DFT results

Formula  Space group  System  Method  Remark  Quadrupole interaction constant eQV_zz/h for zirconium-91 [MHz]
monoclinic ZrO2  P21/c  vacancy–vacancy complex (V_Zr–V_O), charge -3, spin 1/2, on the O site with 3 Zr at a mean 2.09 Å, about C1 symmetry, nucleus: Zr with 7 O at 2.06 to 2.28 Å, 3.39 Å from the atom with the most spin  DD-PBE0 on HSE06 geometries  not checked against measurements  -25.9